Simulation summary

r2SCAN+U predicts that CuMoF5 in C2/c has a ΔHf of -2.35 eV/atom.
r2SCAN gives HfSi2N4 in P21 a ΔHf of -1.38 eV/atom.